We ran PET-OMAD-S (machine-learned potential) on cubic ordered Al0.25In0.75P (P-43m) and found that its ΔH_mix relative to InP (F-43m) and AlP (F-43m) is 8.503 meV/atom.